First-principles data

* polar orthorhombic Hf0.5Zr0.5O2(111) thin film (space group Pca2_1) with rhodium (111) top and bottom electrodes shorted together, 6 cation planes thick, ordered alloy, fcc Rh strained to fit the film, abrupt single-domain model, polarization counted from cubic fluorite, with 1/2 O added for each outermost cation at its top interface, polarized toward the top interface: PBEsol on r2SCAN+rVV10 geometries (remark: the same calculation in HSE06 missed its lab check) electron barrier Φe at the interface with negative bound polarization charge 1.90 eV, electron Schottky barrier height with polarization pointing toward the interface 2.48 eV, φBp at the interface where P points from the electrode into the film 2.13 eV, p-type SBH (polarization into the interface) 1.56 eV